Computed values

PBEsol ΔSCF on HSE06 geometries predicts that an O atom (bonded to 3 Al at 1.80 to 1.98 Å; 4.7 Å from the defect's centre; 1.2 Å into the amorphous Al2O3 from the interface) at an O vacancy (charge +2; 2.0 Å into the amorphous Al2O3 from the interface) in a stack of amorphous Al$_{2}$O$_{3}$ film on amorphous InGaZnO$_{4}$ (remark: atoms' shifts narrowly missed their lab check; one small model of the interface; includes a wider rearrangement of the stack) has an O 1s CLS, screening part (ref. mean line inside defect-free a-Al$_{2}$O$_{3}$) of -0.19 eV.
r2SCAN ΔSCF on r2SCAN+rVV10 geometries gives a surface O atom (bonded to 2 Zn, and to Ga of the adsorbate; 0.1 Å above the adsorbate-free surface's top heavy atom) beside the adsorbed product of the step O-H* + O-GaMe2* → (O)2GaMe* + CH4 (earlier: GaMe3 binds at O-H and loses Me as CH4) on (0001) face of wurtzite-structure ZnO after hydroxylation, carrying 5.6 OH bridges per nm² (0.92 nm⁻² coverage) (remark: its lab check passed, but had no case like this; the slab has an unscreened polarization field; the product may have lower forms) a final-state contribution to the O 1s core-level shift relative to the substrate peak of 0.04 eV.